Calculated properties

Calculations on a (1 1 2) slab of CaFeS5Sm2 (I4/mcm, tetragonal) with RPBE yield an adsorption energy of CO by RPBE of -0.46 eV.